First-principles data

crystal; functional; remark; dTS(Al-H), breaking bond [Å]; hydrogen-copper distance in the activated complex (bond being formed) [Å]; abs(ν_imag) at the TS, rigid slab [cm⁻¹]; Bader charge on the adsorbate in the transition state (net) [e]; ZPE difference between transition state and initial state [eV]
the reaction AlH3Cl* + Cu* → AlH2Cl* + CuH* on Al/Cu-terminated θ-CuAl2(101); rev-vdW-DF2; "the saddle is only one stage's, and another may be higher; DFT didn't follow the whole path"; 1.60; 2.83; 44; -1.83; -0.03